Q: What does HISS give for the vacancy-P pair (V_Si–P_Si) in 4H-CSi (hk configuration on the Si sublattice, M = 3 μB (q = 0) and 2 μB (q = -1), metastable geometry in the 0 charge state) (remark: the carrier moves to other atoms on the way, and a lower barrier may exist; such barriers missed their lab check, and real ones can be far lower)?
A: The electron capture barrier from Marcus theory (initial charge state 0) is 0.98 eV.